{"compound": "strontium manganese trioxide", "space_group": "R-3c", "system": "FM ordering", "method": "LDA", "electronic DOS in a window of about ±0.2 eV centered on the Fermi energy [states/eV per atom]": 0.290, "near-EF spin polarization [%]": 81.24, "maximum local spin moment [Bohr magnetons]": 2.537, "experiment": "SrMnO3 (cubic perovskite, Pm-3m): ordered moment = 2.6 μB (for Mn)"}
{"compound": "Hf2Pt2GaBi", "space_group": "Cm", "method": "PBEsol", "ΔE vs. I-42d order [meV per atom]": -5.706}
{"compound": "ordered InP0.5As0.5", "space_group": "Pm", "system": "biaxial ε∥ = +1.6%, (001) plane", "method": "PBEsol", "elastic strain energy [meV per atom]": 4.559, "mean biaxial stress (tension positive) [GPa]": 1.746}
{"compound": "Ga4AlInN6", "space_group": "Cmmm", "system": "-0.8% uniaxial strain parallel to [001]", "method": "GFN1-xTB (tight binding)", "cell volume per atom [Å³/atom]": 11.3}
{"compound": "Ag2InAsS4", "space_group": "I-4", "method": "PBEsol", "enthalpy of formation [eV per atom]": -0.18}
{"compound": "Lu4P3Bi", "space_group": "Pm-3m", "method": "MACE-MPA-0 (machine-learned potential)", "remark": "without LO-TO splitting", "top zone-centre optical mode [1/cm]": 237}
{"compound": "Nb2CrAg", "space_group": "P4/mmm", "method": "r2SCAN", "remark": "doubtful: the cell is unstable against strain in DFT", "C11 [GPa]": 246.5, "C12 [GPa]": 89.12, "C13 [GPa]": 150.7, "C33 [GPa]": 162.5, "C44 [GPa]": -43.42}
{"compound": "CuAuSn", "space_group": "R-3m", "system": "fixed CuInSn cell", "method": "PBEsol", "mean distance to the closest neighbouring atom [Å]": 2.662, "mean distance between the gold site and the 10 closest atoms [Å]": 2.931}
{"compound": "CoVO4", "space_group": "Cmmm", "method": "PBEsol", "enthalpy of formation [eV per atom]": -1.82}
{"compound": "Sr6In2O", "space_group": "Fm-3m", "method": "vdW-DF", "electronic DOS in a window of about ±0.2 eV centered on the Fermi energy [states/eV per atom]": 1.206}
{"compound": "C6H2B2Cl2O4", "space_group": "P-1", "system": "at a pressure of 4 GPa", "method": "DD-RSH-CAM", "theoretical direct band gap [eV]": 5.929}
{"compound": "Mn2IrCo2PdGa2", "space_group": "P-4m2", "method": "PET-OMat-S (machine-learned potential)", "incompressibility [GPa]": 166}